DFT results

Compound, Case, Theory, Remark, d_avg of the bonds involved in the stretching mode [Å]
hydroxylated (101) face of α-cristobalite SiO2 with 4.9 OH nm⁻² present as single silanols, "band of the O-H stretch of weakly hydrogen-bonded OH bonded to Si (the higher in wavenumber of 2 such; one mode per cell) at the reacting site before the step O-SiMe3* + AlMe2(OiPr) → O-AlMe(OiPr)* + SiMe4 (earlier: SiMe3(NMe2) binds at O-H and loses NMe2 as HNMe2), slab model with a cell area of 1.6 nm²", rev-vdW-DF2, -, 0.976
amorphous InGaZnO4 slab bearing 6.9 OH per square nanometer of surface, "band of the Ga-O stretch of O bonded to Ga and Si (one mode per cell) at the reacting site before the step O-H* + O-SiH2(NEt2)* → (O)2SiH2* + HNEt2 (earlier: SiH2(NEt2)2 binds at O-H and loses NEt2 as HNEt2), slab model with a cell area of 1.2 nm²", rev-vdW-DF2, "one small patch, and a learned potential made the glass", 1.817